First-principles data

We ran r²SCAN on CuInGa4Se8 [P-42m] and found that its hole eff. mass (directional harmonic avg.) is 1.135 m_0.

When RbNa2VO4 [I-42m] is calculated with GGA-PBEsol (remark: doubtful), the hole eff. mass (directional harmonic avg.) is 3.496 m_0.